a free-standing (101) film of 6 cation layers cut from tetragonal (P42/nmc) Hf0.5Zr0.5O2, indexed on a 3.6 × 3.6 × 5.2 Å cell, Hf and Zr in alternate planes, bare, doped with 2 Dy for Hf and 1 O vacancy per 45 Å² cell, dopants in the second cation layer; r²SCAN+rVV10 (remark: not checked against measurements); dopant solution energy per Dy atom, bixbyite Dy₂O₃ consumed and monoclinic HfO₂ released -0.723 eV per Dy; doping-induced change in the vacuum level difference (dopant-side surface minus opposite surface) -1.09 eV
clean (101̄0) surface of AlN, Cl atom (in Cl4Ta; bonded to Ta, and to Al of the surface; one of 3 alike) of reacted TaCl5 (split into Cl4Ta (on Al and N) and Cl (on Al)), coverage 1.08 per nm²; r²SCAN+rVV10 (remark: other products may be lower); Cl–Ta bond length 2.64 Å; r(Cl_ads–Al_surf) 2.19 Å; height above the topmost non-hydrogen atom of the adsorbate-free surface 2.1 Å
gas-phase dissociative ionization e⁻ + YH(NEtMe)2 → Y(NEtMe)2⁺ (rearranged) + H + 2 e⁻; r²SCAN-D4//ωB97X-D3(BJ) (remark: not checked against measurements); thermochemical threshold at 0 K 7.79 eV
amorphous Ga-Zn oxide (Ga:Zn = 1:2), O atom (of a hydroxyl; neighbours Ga at 1.90 Å (which has 4 O), Zn at 2.04 Å (4 O), Zn at 2.26 Å (5 O); H at 1.011 Å; 1.01 Å from the defect) at interstitial H (charge +1; as a hydroxyl; nearest metals Zn at 2.3 Å, Zn at 2.5 Å, Ga at 2.6 Å, Zn at 2.8 Å and Zn at 2.9 Å); HSE06 on r²SCAN geometries (remark: such values missed their lab check; a learned potential made the glass); ¹⁷O NMR quadrupolar coupling parameter C_Q -4.25 MHz; quadrupolar asymmetry parameter η_Q 0.40
Gd-doped tetragonal (P42/nmc) HfO₂ with Gd on 6.25% of cation sites and compensating vacancies on 1.56% of O sites, clamped to the polar phase's (001) plane at -3% biaxial strain, in its own lowest orientation, one quasi-random Hf30Gd2O63 cell; LDA (remark: the same calculation in r2SCAN+rVV10 missed its lab check); relative energy (polar Pca2_1 film = 0) -2.3 meV per formula unit
one chlorine atom introduced into the amorphous Ti₃₅Si₂₂N₄₃ structure, mean over cells, no tunneling; RPBE + harmonic transition-state theory on rescaled r²SCAN geometries and vibrations (remark: not checked against measurements; a site's energy may be too low, if the glass itself settled; a most stable site has a host atom moved to another place, and a lower one may have been missed; mostly host atoms move at a saddle, so the prefactor is poor; the glass itself settled at a site, which makes this unsure; the chain of hops may not join up in DFT; for H in metallic glasses such barriers are mostly above the measured ones; a learned potential made the glass; may be off by several orders of magnitude); log₁₀ D (D in m²/s) at 25 °C -68.4; log₁₀ D (D in m²/s) at 100 °C -56.1; log₁₀ D (D in m²/s) at 400 °C -34.2
TS3 for Si-N bond rupture in SiF₃-NHSi(OH)₃, a cluster representing silicon nitride, by the fluorine anion F⁻ in aqueous solution, 3 further explicit waters, etchant at 1 mol/L, associative path; at this point: 2 H transfers; B3LYP-D4/C-PCM; silicon–nitrogen separation along the bond to the leaving group 1.888 Å; imaginary frequency (absolute value) 1058 cm⁻¹
h-boron nitride in P6₃/mmc, silicon at the boron position, at the measured lattice, charge 0, spin 1/2, about C3v symmetry, nucleus: N with 3 B at 1.45 Å, 3.08 Å from the atom with the most spin; PBEsol on HSE06 geometries; a_iso(¹⁴N) 14.8 MHz; nitrogen-14 anisotropic hyperfine parameter (A∥ − a)/2 3.48 MHz; ¹⁴N NQCC 0.08 MHz; net spin within the atom's Voronoi cell 0.082 electrons
bare InP(110), reaction H2O(g) → OH* + H* (dissociative adsorption; OH goes to the In atom and H to the P atom) at two bonded surface atoms (bare In and bare P), 1.47 nm² cell; r²SCAN+rVV10 (remark: its k-points omit Γ, so the gap may be too wide); calculated HOMO–LUMO gap of the thin slab before reaction (including surface states) 1.96 eV; calculated E_gap (thin slab, incl. surface states, products adsorbed) 1.74 eV
pristine (001) facet of m-HfO₂, F atom (bonded to Si) of intact adsorbed SiF4, coverage 0.95 per nm²; r²SCAN+rVV10 (remark: the surface is metastable, as it has a lower form; at best metastable, as a reacted form is lower; a bond of the surface opens); F–Si bond length 1.56 Å; height above the topmost non-hydrogen atom of the adsorbate-free surface 2.6 Å
Langmuir–Hinshelwood step cyclo[CH(O)CHCHCH₂CHCH](a) + O(a) → cyclo[CH(O)CHCHCHCHCH](a) + OH(a) over Rh(100); r²SCAN+rVV10//rev-vdW-DF2 (remark: not checked against measurements); reaction energy with each species adsorbed separately -0.48 eV
amorphous indium gallium oxide with an atomic In:Ga ratio of 1:5, Ga atom (with a share of the trapped electrons; neighbours O at 1.91, 1.92, 1.99 and 2.01 Å; nearest metal Ga at 2.80 Å; 1.83 Å from the defect) at an O vacancy holding one H (charge -1; as H on metal; the missing O was bonded to 4 Ga; nearest metals Ga at 1.4 Å, Ga at 1.8 Å, Ga at 2.3 Å, Ga at 2.5 Å and Ga at 3.3 Å); LAK on r²SCAN geometries (remark: such values missed their lab check; a learned potential made the glass; it may ionize in a larger cell; metals trap two of the electrons, and in HSE06 such forms are almost never as stable as charge +1); ⁷¹Ga C_Q 18.3 MHz; quadrupolar asymmetry parameter η_Q 0.55
silicon, antimony at a substitutional site paired with a carbon interstitial defect, net spin 0 μB at charge +1 and 1 μB at charge 0; DD-r²SCAN; E(1+/0) - E_VBM 0.59 eV; E_CBM - E(1+/0) 0.56 eV
parallel heterobilayer of CdCl₂ on HfSe₂ in the stacking midway between AbC AbC and AbC BcA, sites lettered from the bottom, anions in capitals, strained to a common lattice; HSE06-D3(BJ) on r²SCAN+rVV10 geometries (remark: not checked against measurements; sensitive to the layer spacing, which this method didn't relax); stacking energy relative to AbC AbC 23.07 meV per unit cell
Al(CH₃O)(ads) → Al(ads) + CH₃O(ads) on Al₃Ta(110), Al termination; rev-vdW-DF2 (remark: this method missed its lab check); activation energy (E_a) relative to the adsorbed reactant state 0.27 eV
zero-bias junction of FE Hf₀.₅Zr₀.₅O₂(001) (Pca2_1) with O-terminated IrO₂(100) on both sides, 8 cation planes thick, ordered alloy, rutile IrO2 strained to fit the film, abrupt single-domain model, polarization counted from cubic fluorite, with 1 O removed for each outermost cation at its top interface, polarized away from the top interface; HSE06 band edges on the r²SCAN+rVV10 line-up (remark: this method missed its lab check; an electrode reconstructed); electron barrier Φ_e at the interface with negative bound polarization charge 2.81 eV; electron barrier Φ_e at the interface with positive bound polarization charge 1.92 eV; hole SBH at the interface on the tail side of the polarization vector 2.93 eV; hole barrier height for polarization directed toward the interface 3.81 eV